r2SCAN+rVV10 with independent particles and HSE06's gap, at long wavelengths gives AsTeI (space group R3m) a long-wave birefringence by independent particles of 0.483 and a long-wave refractive index by independent particles of 3.86. r2SCAN+rVV10 with independent particles and HSE06's gap, at long wavelengths gives barium sulfide (BaS₃) (space group P4̄2₁m, #113) a long-wave birefringence by independent particles of 0.137 and a long-wave refractive index by independent particles of 2.39. r2SCAN with independent particles and r2SCAN's gap, at long wavelengths gives RbGeSiH (space group Pmn2₁, #31) a long-wave birefringence by independent particles of 0.484 and a long-wave refractive index by independent particles of 2.82. r2SCAN+rVV10 with independent particles and HSE06's gap, at long wavelengths gives InSbO₄ (space group I4₁md, #109) a long-wave birefringence by independent particles of 0.078 and a long-wave refractive index by independent particles of 1.97. r2SCAN+rVV10 with independent particles and HSE06's gap, at long wavelengths predicts that InSn2Cl5 (space group I4/mcm) has a long-wave birefringence by independent particles of 0.065 and a long-wave refractive index by independent particles of 2.24. r2SCAN with independent particles and HSE06's gap, at long wavelengths gives mercury molybdenum oxide (Hg₂Mo₂O₇) (space group P1̄, #2) a long-wave birefringence by independent particles of 0.361 and a long-wave refractive index by independent particles of 2.41. r2SCAN with independent particles and HSE06's gap, at long wavelengths gives alpha-NbO₅P a long-wave birefringence by independent particles of 0.096 and a long-wave refractive index by independent particles of 1.93. r2SCAN with independent particles and HSE06's gap, at long wavelengths gives Zn₆Ge₃Se₅S₇ (space group P222₁, #17) a long-wave birefringence by independent particles of 0.002 and a long-wave refractive index by independent particles of 2.50. r2SCAN+rVV10 with independent particles and HSE06's gap, at long wavelengths gives SbTeI (space group P3m1, #156) a long-wave birefringence by independent particles of 0.327 and a long-wave refractive index by independent particles of 3.72. r2SCAN+rVV10 with independent particles and HSE06's gap, at long wavelengths predicts that Mg₃Ba₂SiAs₂ (space group P6₃/mmc, #194) has a long-wave birefringence by independent particles of 0.186 and a long-wave refractive index by independent particles of 3.29.